First-principles data

Crystal; Space group; Theory; Density of states within about 0.2 eV of the Fermi level [states/eV per atom]
MoAl2; Cmmm; PW91; 0.731